First-principles data

When an O atom (neighbours Zn at 1.86 Å (which has 4 O), In at 2.11 Å (5 O), In at 2.17 Å (3 O); 2.92 Å from the defect) at an O vacancy holding one H (charge -1; as H on metal; the missing O was bonded to 2 In, 1 Ga and 1 Zn; nearest metals Zn at 2.1 Å, Ga at 2.2 Å, In at 2.6 Å, Ga at 3.2 Å and In at 3.2 Å) in amorphous InGaZnO4 of low density (4.75 g/cm³) is calculated with r2SCAN meta-GGA (remark: such values missed their lab check; a learned potential made the glass; it may ionize in a larger cell; metals trap two of the electrons, and in HSE06 such forms are almost never as stable as charge +1; includes a lasting rearrangement of the glass), the ¹⁷O quadrupole coupling C_Q (eQV_zz/h) is 4.53 MHz and the η (EFG) is 0.01.